the gas-phase dissociation ZrF4(NH3) → ZrF4 + NH3 / B2GP-PLYP-D3(BJ)//ωB97X-D3(BJ) (remark: not checked against measurements) / dissociation energy at 0 K: 0.99 eV
N2F2 → NF + NF (gas phase), parent molecule: difluorodiazene / CCSD(T)//ωB97X-D3(BJ) (remark: not checked against measurements) / dissociation energy at 0 K: 3.93 eV
gas-phase RuHF3 fragmenting into RuHF2 and atomic fluorine / CCSD(T)//ωB97X-D3(BJ) (remark: not checked against measurements; a ground state's spin is unsure) / dissociation energy at 0 K: 3.11 eV
gas-phase dissociation HfCp2(OMe) → HfCp(OMe) + Cp / PBE0-D3(BJ)//ωB97X-D3(BJ) (remark: not checked against measurements) / dissociation energy at 0 K: 4.36 eV
HfF2(NH3) → HfF2 + NH3 (gas phase) / ωB97M-V//ωB97X-D3(BJ) (remark: not checked against measurements; the spin-orbit correction may lower a closed shell slightly too much) / dissociation energy at 0 K: 0.85 eV
gas-phase CF3COF fragmenting into CF3CO and atomic fluorine, parent molecule: trifluoroacetyl fluoride / B2GP-PLYP-D3(BJ)//ωB97X-D3(BJ) (remark: not checked against measurements) / dissociation energy at 0 K: 4.98 eV
the gas-phase dissociation Ir(acac)(chd) → Ir(chd) + acac, acac: acetylacetonato, chd: 1,3-cyclohexadiene / PBE0-D3(BJ)//ωB97X-D3(BJ) (remark: not checked against measurements) / dissociation energy at 0 K: 5.15 eV
gas-phase dissociation SnH2(NMe2)2 → SnH2(NMe2) + NMe2 / B2GP-PLYP-D3(BJ)//ωB97X-D3(BJ) (remark: not checked against measurements) / dissociation energy at 0 K: 2.48 eV
Si2HCl5 → SiCl3 + SiHCl2 (gas phase), parent molecule: pentachlorodisilane / B2GP-PLYP-D3(BJ)//ωB97X-D3(BJ) (remark: not checked against measurements) / dissociation energy at 0 K: 3.26 eV
gas-phase dissociation HfCl3(SMe) → HfCl3 + SMe / B2GP-PLYP-D3(BJ)//ωB97X-D3(BJ) (remark: not checked against measurements) / dissociation energy at 0 K: 3.96 eV
the gas-phase dissociation WO2(NH2) → WO(NH2) + O / PBE0-D3(BJ)//ωB97X-D3(BJ) (remark: not checked against measurements) / dissociation energy at 0 K: 7.31 eV
gas-phase ScCl3(OH2) fragmenting into ScCl2(OH2) and atomic chlorine / ωB97M-V//ωB97X-D3(BJ) (remark: not checked against measurements) / dissociation energy at 0 K: 5.13 eV
gas-phase WClBr fragmenting into WCl and atomic bromine / CCSD(T)//ωB97X-D3(BJ) (remark: not checked against measurements; a ground state's spin is unsure) / dissociation energy at 0 K: 3.86 eV
gas-phase RhOCl2 fragmenting into RhCl2 and atomic oxygen / PBE0-D3(BJ)//ωB97X-D3(BJ) (remark: not checked against measurements) / dissociation energy at 0 K: 3.37 eV
gas-phase dissociation Zr(NEtMe) → Zr + NEtMe / B2GP-PLYP-D3(BJ)//ωB97X-D3(BJ) (remark: not checked against measurements; a ground state's spin is unsure; an atom's spin-orbit lowering may be too small) / dissociation energy at 0 K: 3.51 eV
gas-phase dissociation GaMe2(NCO) → GaMe2 + NCO / B2GP-PLYP-D3(BJ)//ωB97X-D3(BJ) (remark: not checked against measurements) / dissociation energy at 0 K: 4.84 eV